Q: What does PET-OMat-S (machine-learned potential) give for the (10-10) TbLiSe2 surface in R-3m (3.5 Å thick layer)?
A: The surface energy σ is 0.63 J m-2.

Task: estimate the MACE-MPA-0 (machine-learned potential) result for the (001) Nb2TaGe6 surface in C222 (13.5 Å thick layer).
Answer: surface energy σ 1.42 J m-2

Q: What does PBEsol give for the (010) NiHf2Ge2 surface in C2/m (7.8 Å thick layer)?
A: The surface energy σ is 2.27 J m-2.

Q: What does HSE06 give for the (110) ordered Ta0.6Nb0.4W surface in P2/m (7.1 Å thick layer) (remark: doubtful: it includes the strain energy of another functional's geometry)?
A: The surface energy σ is 3.50 J m-2.

Q: What does r2SCAN give for the (100) ZnAgPS4 surface in I-4 (8.5 Å thick layer)?
A: The surface energy σ is 0.30 J m-2.

Task: estimate the HSE03 result for the (100) NiRuTi2Ge2 surface in Pmn21 (5.7 Å thick layer) (remark: doubtful: it includes the strain energy of another functional's geometry).
Answer: surface energy σ 2.11 J m-2

Task: estimate the PBEsol+D3 result for the (110) GaSrP surface in Pnma (7.7 Å thick layer) (remark: doubtful: it includes the strain energy of another functional's geometry).
Answer: surface energy σ 1.06 J m-2

Task: estimate the PET-OMat-S (machine-learned potential) result for the (11-20) ScKSe2 surface in P-3m1 (13.7 Å thick layer).
Answer: surface energy σ 0.42 J m-2

Q: What does HSE06 give for the (10-10) surface of LaAgAl4Ge2 in R-3m (4.9 Å film) (remark: doubtful: it includes the strain energy of another functional's geometry)?
A: The surface energy σ is 1.10 J m-2.

Q: What does PBEsol give for the (101) ZnTi5Sb2 surface in I4/mcm (9.2 Å thick layer)?
A: The surface energy σ is 1.73 J m-2.

Q: What does HSE06 give for the (010) CoSc4Sb surface in C2/c (12.2 Å thick layer) (remark: doubtful: it includes the strain energy of another functional's geometry)?
A: The surface energy σ is 0.83 J m-2.

Task: estimate the PBEsol result for the (110) surface of GaTaO4 (gallium tantalate) in C2/m (7.2 Å thick layer).
Answer: surface energy σ 0.78 J m-2

Q: What does PET-MAD-S 1.6 (machine-learned potential) give for the (100) surface of Zr2Ta2WC5 in C2/m (18.4 Å film)?
A: The surface energy σ is 3.49 J m-2.

Task: estimate the optB88-vdW result for the (100) surface of Au4InSnSb2 in I4/mmm (5.6 Å film) (remark: doubtful: it includes the strain energy of another functional's geometry).
Answer: surface energy σ 0.53 J m-2

Task: estimate the MACE-MPA-0 (machine-learned potential) result for the (10-11) NiRh4 surface in R-3m (9.2 Å thick layer).
Answer: surface energy σ 2.26 J m-2

Q: What does PET-OMat-S (machine-learned potential) give for the (100) Cd2Cu9Ca surface in P4/mbm (8.3 Å thick layer)?
A: The surface energy σ is 1.28 J m-2.

Task: estimate the MACE-MPA-0 (machine-learned potential) result for the (110) surface of CeSi2 (cerium disilicide) in I41/amd (8.6 Å thick layer).
Answer: surface energy σ 1.04 J m-2

Task: estimate the r2SCAN result for the (11-20) NiSrF6 surface in R-3m (3.6 Å thick layer).
Answer: surface energy σ 0.32 J m-2

Q: What does PBEsol give for the (10-11) Ag2Sc2C surface in R-3m (11.2 Å thick layer) (remark: doubtful: the cells may differ in a second way, such as a distortion that only some of them made, so their differences needn't come from the stated change)?
A: The surface energy σ is 1.11 J m-2.

Q: What does PET-OMat-S (machine-learned potential) give for the (110) surface of NbCrN in P4/nmm (8.5 Å film)?
A: The surface energy σ is 1.59 J m-2.

Q: What does HISS give for the (0001) Sn3Co2 surface in P63/mmc (6.3 Å thick layer) (remark: doubtful: it includes the strain energy of another functional's geometry)?
A: The surface energy σ is 0.96 J m-2.

Q: What does HSE06 give for the (001) AgYSe2 surface in P212121 (13.6 Å thick layer)?
A: The surface energy σ is 0.45 J m-2.

Task: estimate the HISS result for the (11-20) Y4SnC2Bi surface in P-6m2 (5.4 Å thick layer) (remark: doubtful: it includes the strain energy of another functional's geometry).
Answer: surface energy σ 1.33 J m-2

Task: estimate the PBEsol result for the (100) NiCoFeMn surface in I-4m2 (3.5 Å thick layer).
Answer: surface energy σ 2.72 J m-2

Q: What does PET-OMat-S (machine-learned potential) give for the (11-20) AlTi2C surface in R3m (7.6 Å thick layer)?
A: The surface energy σ is 2.27 J m-2.

Q: What does r2SCAN give for the (11-20) surface of SrLaCu2Sb2 in P-3m1 (8.8 Å film)?
A: The surface energy σ is 0.98 J m-2.

Task: estimate the r2SCAN result for the (110) PdCsBr3 surface in C2/c (19.0 Å thick layer).
Answer: surface energy σ 0.12 J m-2

Task: estimate the PET-MAD-S 1.6 (machine-learned potential) result for the (100) surface of CuIn2AsSe2 in I-4m2 (8.4 Å film).
Answer: surface energy σ 0.49 J m-2

Q: What does PBEsol+SOC give for the (001) CrHf2N3 surface in Immm (9.2 Å thick layer) (remark: doubtful: it includes the strain energy of another functional's geometry)?
A: The surface energy σ is 3.06 J m-2.

Task: estimate the r2SCAN result for the (001) SnIn2O5 surface in Cmcm (5.2 Å thick layer).
Answer: surface energy σ 1.42 J m-2

Task: estimate the HSE06 result for the (100) Ga3ZnY4 surface in Imm2 (6.0 Å thick layer) (remark: doubtful: it includes the strain energy of another functional's geometry).
Answer: surface energy σ 1.27 J m-2

Task: estimate the r2SCAN+rVV10+SOC result for the (11-20) Mo2Ti surface in P-3m1 (8.8 Å thick layer) (remark: doubtful: it includes the strain energy of another functional's geometry).
Answer: surface energy σ 2.91 J m-2